Computed values

formula, space group, functional, shear modulus [GPa], Young's modulus [GPa]
Cu₂MgO₄, P2/m, r2SCAN+U, 36, 89